revTPSS run on ordered Si₀.₅Sn₀.₅ (P6₃mc) (remark: doubtful: it includes the strain energy of another functional's geometry) finished: total-energy difference E − E_P3̄m1 = -74.72 meV per atom
PBE+D3(BJ) run on BiTe (bismuth telluride) (P6₃/mmc), wurtzite starting geometry finished: total-energy difference E − E_P3̄m1 = 373.3 meV per atom
MACE-MPA-0 (machine-learned potential) run on rock-salt BiSe (remark: doubtful: it includes the strain energy of another functional's geometry) finished: total-energy difference E − E_P3̄m1 = 154.2 meV per atom